crystal, space group, functional, volume [Å³ per atom]
Pd9HfSi2, "P4/mmm, no. 123", HISS, 14.6
In2Zn2AgAu, "P3m1, no. 156", PET-OMat-S (machine-learned potential), 21.1